Simulation summary

A (100)-oriented surface of RhAg₂F₈ (C2/m) (14.5 Å film) was studied in AM05 (remark: doubtful: it includes the strain energy of another functional's geometry), where its surface energy equals 0.19 J/m².
Within BEEF-vdW, the (11-20) surface of Ti2Ir3Sn2 (R3m) (11.0 Å film) (remark: doubtful: it includes the strain energy of another functional's geometry) is found to have a surface energy of 1.29 J/m².
Within PBEsol, a (001)-oriented surface of IrBiO₄ (P2₁/c) (3.7 Å film) is found to have a surface energy of 0.71 J/m².
A (0001)-oriented surface of TiZn₆ (R3̄m) (6.9 Å film) was studied in SevenNet-0 (machine-learned potential), where its surface energy equals 0.75 J/m².